Calculated properties

Cs1 Cu2 Np2 Rb1 S6 (space group Amm2); DFT (LDA) (remark: doubtful: it includes the strain energy of another functional's geometry); ΔE_mix vs. Cmcm CsNpCuS3 and Cmcm RbNpCuS3: 2.558 meV/atom